La7YGa8O24 [R32, rhombohedral] | HSE06 | magnetic moment per atom 0.00 μB/atom